Calculated properties

At the rev-vdW-DF2 level, the loss of one F atom from adsorbed AlF<sub>2</sub>I to the Al/Co-terminated CoAl(110) surface, leaving AlFI* and F* shows an aluminum-fluorine distance in the activated complex (bond being broken) of 2.63 angstrom, a ν<sub>imag</sub> of the transition state (magnitude, slab frozen) of 136 cm-1, a net atomic Bader charges summed over the adsorbate in the transition state of -0.54 e and a zero-point energy contribution to the forward activation barrier of -0.02 eV.
According to rev-vdW-DF2, the loss of one F atom from adsorbed Al(C<sub>2</sub>H<sub>5</sub>)<sub>2</sub>F to the Al/Rh-terminated RhAl(110) surface, leaving Al(C<sub>2</sub>H<sub>5</sub>)<sub>2</sub>* and F* has an aluminum-fluorine distance in the activated complex (bond being broken) of 3.09 angstrom, a ν<sub>imag</sub> of the transition state (magnitude, slab frozen) of 55 cm-1, a net atomic Bader charges summed over the adsorbate in the transition state of -0.28 e and a zero-point energy contribution to the forward activation barrier of -0.05 eV.